Simulation summary

Formula & Space group & System & Theory & Result \\
\hline
cubic Ru1 Ta15 & Pm-3m & - & SG4 & average DOS within approximately ±0.4 eV of the Fermi level 1.152 states/eV per atom \\
triclinic C8H6N2O2Te4 & P-1 & - & r2SCAN-L & average DOS within approximately ±0.4 eV of the Fermi level 0.096 states/eV per atom \\
tetragonal Cd1 Ru4 Y6 Zn1 & P4/mmm & pressurized to 3 GPa & BEEF-vdW & average DOS within approximately ±0.4 eV of the Fermi level 0.626 states/eV per atom \\
tetragonal Bi1 Sb1 U1 & P4/nmm & biaxially strained by +3.6% in the (001) plane & HISS & average DOS within approximately ±0.4 eV of the Fermi level 0.321 states/eV per atom; highest spin magnetic moment among all atomic sites 2.073 μ_B \\
Ru4Co2NiAl7 & C2/m & - & HISS & average DOS within approximately ±0.4 eV of the Fermi level 0.198 states/eV per atom \\
rhombohedral Ca1 Ir3 Rh1 Sr1 & R-3m & - & PBEsol & average DOS within approximately ±0.4 eV of the Fermi level 0.992 states/eV per atom \\
trigonal Au2 Co1 In1 Pd1 & P3m1 & - & HSE06 & average DOS within approximately ±0.4 eV of the Fermi level 0.363 states/eV per atom; highest spin magnetic moment among all atomic sites 2.145 μ_B \\
tetragonal Ni1 Pt2 Ti1 & I4/mmm & - & BEEF-vdW & average DOS within approximately ±0.4 eV of the Fermi level 0.868 states/eV per atom \\